Relaxed structures from a DFT study of a neutral P atom on As's site in clean InAs(111)B-2×2

They can include metastable forms and reference structures, such as a clean host or a free molecule. Learned potentials proposed many of the starting structures, and made any amorphous part.

A slab (As71H18In60P), relaxed in r2SCAN+rVV10 with the first 45 atoms held:
150
Lattice="14.8993 0 0 7.4496 12.9031 0 0 0 32.5" pbc="T T F"
H 13.459 0.086 6
H 0.794 1.204 6
H 8.095 3.011 6
H 6.009 4.388 6
H 8.244 5.505 6
H 15.544 7.312 6
H 13.459 8.689 6
H 15.694 9.806 6
H 8.095 11.613 6
As 0 0 6.51
As 7.45 4.301 6.51
As 14.899 8.602 6.51
H 7.45 0 7.4
H 3.725 2.151 7.4
H 11.175 2.151 7.4
H 14.899 4.301 7.4
H 3.725 6.452 7.4
H 11.175 6.452 7.4
H 7.45 8.602 7.4
H 11.175 10.753 7.4
H 18.624 10.753 7.4
In 0 0 9.15
In 7.45 0 9.15
In 3.725 2.151 9.15
In 11.175 2.151 9.15
In 7.45 4.301 9.15
In 14.899 4.301 9.15
In 3.725 6.452 9.15
In 11.175 6.452 9.15
In 7.45 8.602 9.15
In 14.899 8.602 9.15
In 11.175 10.753 9.15
In 18.624 10.753 9.15
As 2.483 0 10.028
As 9.933 0 10.028
As 6.208 2.151 10.028
As 13.658 2.151 10.028
As 2.483 4.301 10.028
As 9.933 4.301 10.028
As 6.208 6.452 10.028
As 13.658 6.452 10.028
As 9.933 8.602 10.028
As 17.383 8.602 10.028
As 6.208 10.753 10.028
As 13.658 10.753 10.028
In 9.916 0.001 12.631
In 17.364 4.301 12.631
In 9.915 8.603 12.632
In 2.457 0 12.678
In 13.682 2.141 12.662
In 6.232 2.161 12.663
In 9.906 4.301 12.678
In 6.232 6.443 12.663
In 13.682 6.462 12.663
In 17.356 8.602 12.678
In 13.683 10.744 12.662
In 6.233 10.762 12.663
As 4.972 0 13.515
As 12.408 -0.001 13.473
As 4.956 4.301 13.472
As 12.421 4.301 13.514
As 4.971 8.602 13.515
As 12.407 8.603 13.472
As 8.697 2.139 13.577
As 1.247 2.161 13.576
As 16.146 6.44 13.578
As 8.697 6.463 13.576
As 8.697 10.741 13.578
As 16.148 10.764 13.576
In 4.965 4.301 16.075
In 12.418 8.604 16.075
In 19.868 12.901 16.075
In 4.981 0 16.171
In 8.687 2.14 16.217
In 16.135 2.16 16.216
In 12.43 4.301 16.17
In 16.137 6.441 16.218
In 8.687 6.463 16.216
In 4.98 8.602 16.172
In 8.687 10.743 16.219
In 16.138 10.764 16.216
As 14.86 0 17.028
As 11.202 2.12 17.01
As 3.749 2.177 17.011
As 7.408 4.301 17.02
As 3.751 6.423 17.016
As 11.201 6.481 17.009
As 14.861 8.603 17.022
As 11.2 10.724 17.016
As 18.65 10.78 17.016
As 7.444 -0.001 17.14
As 14.893 4.3 17.14
As 7.443 8.602 17.142
In 11.232 2.065 19.64
In 3.776 2.231 19.641
In 7.347 4.302 19.648
In 3.781 6.371 19.647
In 11.23 6.537 19.639
In 11.228 10.67 19.647
In 18.678 10.836 19.648
In 14.8 0.001 19.657
In 14.803 8.604 19.65
In 7.449 -0.001 19.801
In 14.897 4.299 19.801
In 7.448 8.602 19.803
As 9.934 4.3 20.116
As 17.385 8.602 20.145
As 9.933 12.902 20.145
As 9.95 0.002 20.682
As 13.651 2.14 20.696
As 6.2 2.161 20.682
As 2.501 4.3 20.675
As 6.205 6.439 20.694
As 13.654 6.464 20.682
As 9.95 8.6 20.68
As 13.653 10.74 20.689
As 21.102 10.763 20.691
In 2.485 -0.001 22.69
In 9.943 4.288 22.654
In 17.385 8.603 22.69
In 10.161 0.001 23.368
In 13.543 1.957 23.379
In 6.103 2.346 23.359
In 2.709 4.3 23.357
In 6.097 6.254 23.376
In 13.545 6.642 23.359
In 10.161 8.598 23.365
In 13.545 10.558 23.368
In 21 10.944 23.371
As 4.836 0.001 23.882
As 1.309 2.034 23.883
As 8.762 2.276 23.875
As 12.273 4.305 23.879
As 8.771 6.314 23.872
As 16.208 6.566 23.878
As 19.734 8.6 23.888
As 16.209 10.637 23.883
As 8.763 10.866 23.885
As 4.965 4.294 24.674
As 12.42 8.597 24.674
As 19.867 12.898 24.681
P 9.216 5.544 26.027
As 9.141 3.176 26.127
As 11.303 4.425 26.13
As 16.661 7.353 26.149
As 3.926 0.002 26.152
As 1.768 1.245 26.151
As 18.819 8.597 26.155
As 16.663 9.844 26.152
As 9.22 11.657 26.153

A slab (As71H18In60P), relaxed in r2SCAN+rVV10 with the first 45 atoms held:
150
Lattice="14.8993 0 0 7.4496 12.9031 0 0 0 32.5" pbc="T T F"
H 13.459 0.086 6
H 0.794 1.204 6
H 8.095 3.011 6
H 6.009 4.388 6
H 8.244 5.505 6
H 15.544 7.312 6
H 13.459 8.689 6
H 15.694 9.806 6
H 8.095 11.613 6
As 0 0 6.51
As 7.45 4.301 6.51
As 14.899 8.602 6.51
H 7.45 0 7.4
H 3.725 2.151 7.4
H 11.175 2.151 7.4
H 14.899 4.301 7.4
H 3.725 6.452 7.4
H 11.175 6.452 7.4
H 7.45 8.602 7.4
H 11.175 10.753 7.4
H 18.624 10.753 7.4
In 0 0 9.15
In 7.45 0 9.15
In 3.725 2.151 9.15
In 11.175 2.151 9.15
In 7.45 4.301 9.15
In 14.899 4.301 9.15
In 3.725 6.452 9.15
In 11.175 6.452 9.15
In 7.45 8.602 9.15
In 14.899 8.602 9.15
In 11.175 10.753 9.15
In 18.624 10.753 9.15
As 2.483 0 10.028
As 9.933 0 10.028
As 6.208 2.151 10.028
As 13.658 2.151 10.028
As 2.483 4.301 10.028
As 9.933 4.301 10.028
As 6.208 6.452 10.028
As 13.658 6.452 10.028
As 9.933 8.602 10.028
As 17.383 8.602 10.028
As 6.208 10.753 10.028
As 13.658 10.753 10.028
In 9.916 0 12.631
In 17.364 4.301 12.631
In 9.915 8.603 12.632
In 2.457 0 12.678
In 13.682 2.141 12.662
In 6.233 2.16 12.663
In 9.907 4.301 12.678
In 6.232 6.442 12.662
In 13.682 6.462 12.663
In 17.355 8.602 12.678
In 13.683 10.744 12.662
In 6.232 10.763 12.663
As 4.971 0 13.515
As 12.407 0 13.476
As 4.956 4.301 13.473
As 12.421 4.3 13.513
As 4.97 8.602 13.513
As 12.407 8.603 13.473
As 8.697 2.138 13.576
As 1.247 2.161 13.576
As 16.146 6.44 13.578
As 8.697 6.462 13.574
As 8.697 10.742 13.576
As 16.147 10.764 13.576
In 12.416 0.002 16.08
In 4.964 4.301 16.075
In 12.418 8.604 16.075
In 8.688 2.138 16.217
In 16.136 2.16 16.217
In 12.431 4.299 16.17
In 16.138 6.441 16.219
In 8.687 6.462 16.214
In 4.978 8.602 16.17
In 8.688 10.745 16.217
In 16.137 10.763 16.217
In 12.43 12.902 16.172
As 14.86 0 17.027
As 11.199 2.124 17.019
As 3.75 2.177 17.013
As 7.41 4.3 17.017
As 3.752 6.423 17.017
As 11.201 6.479 17.006
As 14.862 8.602 17.024
As 11.2 10.724 17.018
As 18.649 10.781 17.015
As 14.894 4.3 17.141
As 7.443 8.603 17.133
As 14.893 12.902 17.141
In 3.777 2.228 19.644
In 7.349 4.3 19.643
In 3.78 6.37 19.65
In 11.23 6.534 19.634
In 18.679 10.835 19.647
In 14.8 0 19.656
In 11.226 2.074 19.652
In 14.805 8.602 19.652
In 11.229 10.67 19.65
In 14.9 4.301 19.801
In 7.447 8.603 19.79
In 14.896 12.901 19.801
As 9.93 4.307 20.14
As 17.386 8.602 20.149
As 9.932 12.9 20.149
As 9.948 0.001 20.678
As 13.652 2.141 20.692
As 6.201 2.161 20.684
As 2.503 4.298 20.678
As 6.21 6.44 20.683
As 13.653 6.463 20.684
As 9.946 8.596 20.669
As 13.653 10.738 20.692
As 21.103 10.762 20.689
In 9.913 4.34 22.683
In 17.398 8.598 22.694
In 9.933 12.89 22.695
In 10.123 8.538 23.35
In 10.158 0.002 23.36
In 13.544 1.96 23.371
In 6.099 2.342 23.363
In 2.727 4.304 23.359
In 6.17 6.257 23.36
In 13.549 6.643 23.363
In 13.534 10.545 23.37
In 21.001 10.941 23.37
As 1.315 2.033 23.883
As 8.76 2.285 23.871
As 12.266 4.311 23.875
P 8.77 6.318 23.851
As 16.214 6.563 23.881
As 19.755 8.587 23.881
As 16.208 10.631 23.883
As 8.763 10.842 23.877
As 12.284 12.898 23.886
As 4.994 4.315 24.664
As 12.387 8.584 24.664
As 19.865 12.9 24.673
As 9.165 5.631 26.045
As 9.168 3.132 26.127
As 11.326 4.379 26.129
As 18.836 8.59 26.149
As 9.216 11.639 26.146
As 1.76 1.228 26.15
As 16.675 7.351 26.151
As 16.682 9.842 26.15
As 11.37 12.891 26.154

A slab (As71H18In60P), relaxed in r2SCAN+rVV10 with the first 45 atoms held:
150
Lattice="14.8993 0 0 7.4496 12.9031 0 0 0 32.5" pbc="T T F"
H 13.459 0.086 6
H 0.794 1.204 6
H 8.095 3.011 6
H 6.009 4.388 6
H 8.244 5.505 6
H 15.544 7.312 6
H 13.459 8.689 6
H 15.694 9.806 6
H 8.095 11.613 6
As 0 0 6.51
As 7.45 4.301 6.51
As 14.899 8.602 6.51
H 7.45 0 7.4
H 3.725 2.151 7.4
H 11.175 2.151 7.4
H 14.899 4.301 7.4
H 3.725 6.452 7.4
H 11.175 6.452 7.4
H 7.45 8.602 7.4
H 11.175 10.753 7.4
H 18.624 10.753 7.4
In 0 0 9.15
In 7.45 0 9.15
In 3.725 2.151 9.15
In 11.175 2.151 9.15
In 7.45 4.301 9.15
In 14.899 4.301 9.15
In 3.725 6.452 9.15
In 11.175 6.452 9.15
In 7.45 8.602 9.15
In 14.899 8.602 9.15
In 11.175 10.753 9.15
In 18.624 10.753 9.15
As 2.483 0 10.028
As 9.933 0 10.028
As 6.208 2.151 10.028
As 13.658 2.151 10.028
As 2.483 4.301 10.028
As 9.933 4.301 10.028
As 6.208 6.452 10.028
As 13.658 6.452 10.028
As 9.933 8.602 10.028
As 17.383 8.602 10.028
As 6.208 10.753 10.028
As 13.658 10.753 10.028
In 9.916 0 12.632
In 17.364 4.301 12.632
In 9.916 8.603 12.632
In 2.457 0 12.678
In 13.682 2.141 12.663
In 6.233 2.16 12.663
In 9.906 4.301 12.678
In 6.233 6.443 12.663
In 13.682 6.462 12.663
In 17.356 8.602 12.678
In 13.683 10.743 12.663
In 6.232 10.763 12.663
As 4.971 -0.001 13.513
As 12.407 0 13.475
As 4.957 4.301 13.473
As 12.421 4.301 13.514
As 4.971 8.602 13.513
As 12.407 8.602 13.475
As 8.697 2.139 13.576
As 1.247 2.161 13.576
As 16.146 6.44 13.576
As 8.697 6.463 13.576
As 8.697 10.742 13.577
As 16.147 10.763 13.576
In 12.417 0 16.078
In 4.967 4.301 16.075
In 12.417 8.602 16.078
In 4.981 -0.001 16.169
In 8.688 2.14 16.217
In 16.136 2.16 16.216
In 12.429 4.301 16.17
In 16.136 6.442 16.217
In 8.688 6.462 16.216
In 4.98 8.603 16.169
In 8.687 10.743 16.217
In 16.137 10.762 16.217
As 14.86 -0.001 17.026
As 11.2 2.123 17.015
As 3.75 2.177 17.01
As 7.411 4.301 17.021
As 3.75 6.424 17.01
As 11.2 6.478 17.015
As 14.86 8.602 17.026
As 11.2 10.725 17.015
As 18.65 10.78 17.015
As 7.444 -0.001 17.138
As 14.893 4.3 17.138
As 7.444 8.602 17.138
In 11.228 2.071 19.646
In 3.779 2.232 19.64
In 7.351 4.301 19.649
In 3.779 6.37 19.641
In 11.228 6.531 19.646
In 11.228 10.673 19.646
In 18.677 10.833 19.646
In 14.802 -0.001 19.655
In 14.802 8.602 19.655
In 7.448 0 19.798
In 14.899 4.3 19.798
In 7.448 8.601 19.798
As 2.485 0.001 20.148
As 9.932 4.301 20.148
As 17.384 8.601 20.148
As 9.949 0 20.675
As 13.653 2.139 20.689
As 6.203 2.161 20.684
As 2.501 4.301 20.671
As 6.202 6.439 20.685
As 13.654 6.461 20.688
As 9.949 8.601 20.675
As 13.652 10.742 20.688
As 21.102 10.762 20.689
In 2.488 0.006 22.693
In 9.929 4.301 22.693
In 17.387 8.598 22.693
In 10.153 0.002 23.357
In 13.553 1.96 23.368
In 6.085 2.369 23.361
In 2.736 4.301 23.352
In 6.083 6.236 23.363
In 13.553 6.642 23.366
In 10.152 8.597 23.357
In 13.545 10.566 23.367
In 20.998 10.939 23.368
As 4.837 0.015 23.889
As 1.321 2.045 23.887
As 8.747 2.27 23.886
As 12.281 4.3 23.885
As 8.745 6.331 23.888
As 16.22 6.557 23.885
As 19.735 8.588 23.891
As 16.209 10.635 23.882
As 8.762 10.87 23.882
P 4.965 4.301 24.536
As 12.415 -0.001 24.668
As 12.414 8.601 24.667
As 3.924 0.002 26.157
As 1.768 1.247 26.156
As 9.212 3.055 26.156
As 11.369 4.3 26.154
As 9.212 5.545 26.156
As 16.663 7.354 26.154
As 18.819 8.599 26.159
As 16.663 9.845 26.151
As 9.217 11.659 26.152

A slab (As71H18In60P), relaxed in r2SCAN+rVV10 with the first 45 atoms held:
150
Lattice="14.8993 0 0 7.4496 12.9031 0 0 0 32.5" pbc="T T F"
H 13.459 0.086 6
H 0.794 1.204 6
H 8.095 3.011 6
H 6.009 4.388 6
H 8.244 5.505 6
H 15.544 7.312 6
H 13.459 8.689 6
H 15.694 9.806 6
H 8.095 11.613 6
As 0 0 6.51
As 7.45 4.301 6.51
As 14.899 8.602 6.51
H 7.45 0 7.4
H 3.725 2.151 7.4
H 11.175 2.151 7.4
H 14.899 4.301 7.4
H 3.725 6.452 7.4
H 11.175 6.452 7.4
H 7.45 8.602 7.4
H 11.175 10.753 7.4
H 18.624 10.753 7.4
In 0 0 9.15
In 7.45 0 9.15
In 3.725 2.151 9.15
In 11.175 2.151 9.15
In 7.45 4.301 9.15
In 14.899 4.301 9.15
In 3.725 6.452 9.15
In 11.175 6.452 9.15
In 7.45 8.602 9.15
In 14.899 8.602 9.15
In 11.175 10.753 9.15
In 18.624 10.753 9.15
As 2.483 0 10.028
As 9.933 0 10.028
As 6.208 2.151 10.028
As 13.658 2.151 10.028
As 2.483 4.301 10.028
As 9.933 4.301 10.028
As 6.208 6.452 10.028
As 13.658 6.452 10.028
As 9.933 8.602 10.028
As 17.383 8.602 10.028
As 6.208 10.753 10.028
As 13.658 10.753 10.028
In 9.916 -0.001 12.631
In 17.369 4.301 12.633
In 9.916 8.603 12.631
In 2.457 0 12.677
In 13.683 2.14 12.662
In 6.231 2.161 12.662
In 9.906 4.301 12.677
In 6.231 6.442 12.662
In 13.682 6.463 12.662
In 17.356 8.602 12.677
In 13.68 10.739 12.664
In 6.23 10.767 12.664
As 12.405 0.004 13.482
As 4.961 4.301 13.482
As 12.422 4.301 13.509
As 4.971 8.603 13.512
As 12.405 8.599 13.482
As 12.421 12.902 13.511
As 8.696 2.138 13.572
As 1.248 2.162 13.574
As 16.147 6.439 13.574
As 8.697 6.463 13.572
As 8.695 10.742 13.574
As 16.145 10.763 13.574
In 12.412 0.007 16.087
In 4.976 4.301 16.088
In 12.412 8.595 16.087
In 8.687 2.14 16.211
In 16.138 2.163 16.214
In 12.43 4.301 16.163
In 16.138 6.439 16.214
In 8.687 6.462 16.21
In 4.982 8.604 16.167
In 8.685 10.742 16.214
In 16.134 10.763 16.214
In 12.431 12.901 16.167
As 14.861 0.002 17.021
As 11.194 2.134 17.021
As 3.752 2.176 17.01
As 7.423 4.301 17.032
As 3.752 6.425 17.01
As 11.194 6.467 17.02
As 14.861 8.599 17.021
As 11.198 10.724 17.01
As 18.648 10.78 17.01
As 7.443 0 17.137
As 14.892 4.3 17.137
As 7.443 8.601 17.137
In 14.795 0.008 19.648
In 3.789 2.232 19.639
In 3.79 6.37 19.64
In 14.795 8.593 19.648
In 11.224 10.662 19.64
In 18.674 10.844 19.639
In 11.193 2.132 19.652
In 7.423 4.301 19.66
In 11.192 6.471 19.652
In 14.9 4.3 19.798
In 7.447 8.604 19.798
In 14.896 12.9 19.798
As 2.484 -0.001 20.137
As 17.384 8.602 20.136
P 9.934 4.301 20.18
As 9.952 0.02 20.663
As 13.633 2.147 20.676
As 6.22 2.173 20.675
As 2.505 4.301 20.668
As 6.22 6.428 20.677
As 13.634 6.453 20.675
As 9.951 8.581 20.663
As 13.65 10.737 20.682
As 21.1 10.767 20.682
In 2.485 0.001 22.681
In 9.935 4.301 22.655
In 17.384 8.603 22.681
In 2.71 4.301 23.349
In 10.159 8.601 23.343
In 17.61 12.901 23.342
In 13.546 1.955 23.353
In 6.098 2.346 23.352
In 6.095 6.258 23.353
In 13.546 6.646 23.352
In 13.544 10.558 23.361
In 20.997 10.947 23.361
As 4.835 0.002 23.874
As 1.308 2.036 23.872
As 8.762 2.267 23.855
As 12.281 4.301 23.858
As 8.76 6.333 23.856
As 16.208 6.566 23.87
As 19.733 8.601 23.876
As 16.208 10.638 23.872
As 8.761 10.867 23.872
As 12.413 0.001 24.664
As 4.967 4.301 24.664
As 12.412 8.598 24.664
As 3.923 0.003 26.143
As 1.764 1.245 26.14
As 9.215 3.054 26.123
As 11.372 4.3 26.125
As 9.215 5.545 26.123
As 16.66 7.356 26.139
As 18.818 8.598 26.144
As 16.664 9.847 26.141
As 9.218 11.657 26.142

A slab (As71H18In60P), relaxed in r2SCAN+rVV10 with the first 45 atoms held:
150
Lattice="14.8993 0 0 7.4496 12.9031 0 0 0 32.5" pbc="T T F"
H 13.459 0.086 6
H 0.794 1.204 6
H 8.095 3.011 6
H 6.009 4.388 6
H 8.244 5.505 6
H 15.544 7.312 6
H 13.459 8.689 6
H 15.694 9.806 6
H 8.095 11.613 6
As 0 0 6.51
As 7.45 4.301 6.51
As 14.899 8.602 6.51
H 7.45 0 7.4
H 3.725 2.151 7.4
H 11.175 2.151 7.4
H 14.899 4.301 7.4
H 3.725 6.452 7.4
H 11.175 6.452 7.4
H 7.45 8.602 7.4
H 11.175 10.753 7.4
H 18.624 10.753 7.4
In 0 0 9.15
In 7.45 0 9.15
In 3.725 2.151 9.15
In 11.175 2.151 9.15
In 7.45 4.301 9.15
In 14.899 4.301 9.15
In 3.725 6.452 9.15
In 11.175 6.452 9.15
In 7.45 8.602 9.15
In 14.899 8.602 9.15
In 11.175 10.753 9.15
In 18.624 10.753 9.15
As 2.483 0 10.028
As 9.933 0 10.028
As 6.208 2.151 10.028
As 13.658 2.151 10.028
As 2.483 4.301 10.028
As 9.933 4.301 10.028
As 6.208 6.452 10.028
As 13.658 6.452 10.028
As 9.933 8.602 10.028
As 17.383 8.602 10.028
As 6.208 10.753 10.028
As 13.658 10.753 10.028
In 9.914 0.003 12.632
In 17.364 4.301 12.632
In 9.915 8.603 12.631
In 13.682 2.141 12.662
In 6.233 2.16 12.663
In 9.906 4.301 12.678
In 6.233 6.442 12.662
In 13.685 6.462 12.663
In 17.356 8.602 12.678
In 13.683 10.743 12.662
In 6.233 10.763 12.663
In 9.905 12.9 12.679
As 4.971 -0.001 13.512
As 12.407 0 13.472
As 4.957 4.301 13.472
As 12.422 4.301 13.512
As 4.971 8.602 13.512
As 12.407 8.602 13.472
As 8.695 2.142 13.582
As 1.247 2.16 13.574
As 16.149 6.44 13.582
As 8.697 6.462 13.574
As 8.695 10.739 13.582
As 16.147 10.764 13.575
In 12.416 0 16.074
In 4.968 4.303 16.073
In 12.417 8.601 16.074
In 4.979 -0.001 16.167
In 8.684 2.146 16.225
In 16.137 2.159 16.214
In 12.43 4.303 16.167
In 16.143 6.441 16.224
In 8.685 6.461 16.214
In 4.981 8.6 16.167
In 8.684 10.737 16.225
In 16.138 10.764 16.215
As 14.859 -0.001 17.023
As 11.2 2.124 17.009
As 3.751 2.178 17.007
As 7.406 4.307 17.033
As 3.758 6.423 17.022
As 11.199 6.479 17.01
As 14.861 8.602 17.02
As 11.2 10.723 17.012
As 18.651 10.779 17.01
As 7.442 -0.001 17.136
As 14.894 4.3 17.136
As 7.439 8.594 17.147
In 11.224 2.075 19.639
In 3.778 2.231 19.637
In 11.229 6.532 19.641
In 14.808 8.6 19.648
In 11.222 10.666 19.642
In 18.677 10.834 19.641
In 7.329 4.345 19.664
In 3.828 6.374 19.656
In 22.249 12.893 19.651
In 7.446 0.007 19.796
In 14.906 4.302 19.796
In 7.419 8.551 19.81
As 2.484 -0.001 20.14
As 9.92 4.307 20.132
As 17.395 8.593 20.132
As 9.95 0.001 20.671
As 13.653 2.138 20.684
As 6.204 2.177 20.676
As 2.514 4.309 20.663
P 6.2 6.435 20.651
As 13.654 6.462 20.684
As 9.934 8.594 20.666
As 6.204 10.745 20.68
As 13.652 10.741 20.684
In 2.486 0.003 22.685
In 9.944 4.299 22.676
In 17.378 8.61 22.676
In 2.713 4.303 23.343
In 6.101 6.266 23.258
In 10.158 8.602 23.345
In 10.161 -0.001 23.353
In 13.547 1.958 23.364
In 6.098 2.349 23.353
In 13.546 6.647 23.363
In 13.546 10.561 23.364
In 20.999 10.947 23.355
As 8.752 6.339 23.841
As 19.739 8.598 23.844
As 4.836 0.005 23.878
As 1.312 2.04 23.876
As 8.76 2.266 23.866
As 12.283 4.304 23.885
As 16.211 6.567 23.865
As 16.211 10.638 23.882
As 8.761 10.869 23.875
As 4.986 4.337 24.625
As 12.411 8.603 24.667
As 19.868 12.9 24.667
As 3.924 0.002 26.147
As 1.767 1.249 26.145
As 9.195 3.065 26.135
As 11.345 4.323 26.144
As 9.178 5.555 26.117
As 16.683 7.344 26.134
As 18.847 8.575 26.12
As 16.696 9.836 26.142
As 9.216 11.66 26.143

A slab (As71H18In60P), relaxed in r2SCAN+rVV10 with the first 45 atoms held:
150
Lattice="14.8993 0 0 7.4496 12.9031 0 0 0 32.5" pbc="T T F"
H 13.459 0.086 6
H 0.794 1.204 6
H 8.095 3.011 6
H 6.009 4.388 6
H 8.244 5.505 6
H 15.544 7.312 6
H 13.459 8.689 6
H 15.694 9.806 6
H 8.095 11.613 6
As 0 0 6.51
As 7.45 4.301 6.51
As 14.899 8.602 6.51
H 7.45 0 7.4
H 3.725 2.151 7.4
H 11.175 2.151 7.4
H 14.899 4.301 7.4
H 3.725 6.452 7.4
H 11.175 6.452 7.4
H 7.45 8.602 7.4
H 11.175 10.753 7.4
H 18.624 10.753 7.4
In 0 0 9.15
In 7.45 0 9.15
In 3.725 2.151 9.15
In 11.175 2.151 9.15
In 7.45 4.301 9.15
In 14.899 4.301 9.15
In 3.725 6.452 9.15
In 11.175 6.452 9.15
In 7.45 8.602 9.15
In 14.899 8.602 9.15
In 11.175 10.753 9.15
In 18.624 10.753 9.15
As 2.483 0 10.028
As 9.933 0 10.028
As 6.208 2.151 10.028
As 13.658 2.151 10.028
As 2.483 4.301 10.028
As 9.933 4.301 10.028
As 6.208 6.452 10.028
As 13.658 6.452 10.028
As 9.933 8.602 10.028
As 17.383 8.602 10.028
As 6.208 10.753 10.028
As 13.658 10.753 10.028
In 9.912 0.006 12.634
In 17.374 4.301 12.635
In 9.912 8.596 12.634
In 13.683 2.143 12.662
In 6.233 2.163 12.661
In 9.904 4.301 12.676
In 6.233 6.44 12.661
In 13.683 6.46 12.662
In 17.357 8.604 12.677
In 13.68 10.743 12.662
In 6.23 10.763 12.662
In 9.907 12.901 12.677
As 4.972 0.001 13.511
As 12.406 0.002 13.469
As 4.966 4.301 13.488
As 12.42 4.301 13.511
As 4.972 8.601 13.511
As 12.405 8.6 13.469
As 8.692 2.146 13.586
As 1.25 2.162 13.572
As 16.148 6.44 13.572
As 8.693 6.455 13.585
As 8.695 10.739 13.572
As 16.145 10.765 13.572
In 12.409 0.008 16.071
In 5.028 4.301 16.095
In 12.409 8.594 16.071
In 4.979 -0.001 16.167
In 8.657 2.191 16.229
In 16.146 2.163 16.211
In 12.431 4.301 16.167
In 8.657 6.411 16.229
In 16.147 6.438 16.211
In 4.979 8.603 16.167
In 8.684 10.732 16.212
In 16.133 10.773 16.211
As 14.86 0 17.012
As 11.182 2.131 17.004
As 3.765 2.187 17.003
P 7.414 4.301 17.015
As 3.765 6.414 17.004
As 11.183 6.471 17.004
As 14.86 8.601 17.012
As 11.199 10.722 17.006
As 18.648 10.782 17.006
As 7.444 0.018 17.131
As 14.895 4.3 17.133
As 7.444 8.583 17.131
In 14.8 -0.001 19.639
In 11.228 2.071 19.633
In 3.779 2.23 19.633
In 7.356 4.301 19.577
In 3.779 6.372 19.633
In 11.228 6.531 19.633
In 14.8 8.602 19.639
In 11.227 10.671 19.637
In 18.677 10.835 19.636
In 7.445 0.001 19.79
In 14.898 4.3 19.792
In 7.445 8.6 19.789
As 2.483 0 20.132
As 9.928 4.301 20.123
As 17.382 8.602 20.132
As 9.948 0.001 20.664
As 13.651 2.137 20.677
As 6.21 2.175 20.657
As 2.501 4.301 20.663
As 6.21 6.426 20.658
As 13.652 6.463 20.676
As 9.949 8.601 20.663
As 13.652 10.741 20.678
As 21.102 10.763 20.677
In 2.482 0.002 22.676
In 9.923 4.301 22.668
In 17.381 8.602 22.676
In 6.1 2.351 23.338
In 2.709 4.301 23.342
In 6.098 6.253 23.339
In 10.159 8.602 23.343
In 17.609 12.901 23.344
In 13.543 1.957 23.355
In 13.544 6.646 23.354
In 13.545 10.56 23.356
In 20.998 10.946 23.355
As 4.836 0.005 23.861
As 1.307 2.037 23.869
As 8.759 2.264 23.865
As 12.276 4.301 23.86
As 8.757 6.338 23.865
As 16.208 6.565 23.867
As 19.735 8.598 23.861
As 16.209 10.637 23.871
As 8.761 10.868 23.87
As 4.968 4.301 24.653
As 12.413 8.602 24.662
As 19.864 12.901 24.662
As 3.928 0.008 26.132
As 1.769 1.248 26.137
As 9.212 3.055 26.133
As 11.369 4.301 26.13
As 9.212 5.546 26.133
As 16.668 7.352 26.136
As 18.828 8.593 26.132
As 16.674 9.844 26.138
As 9.223 11.66 26.137
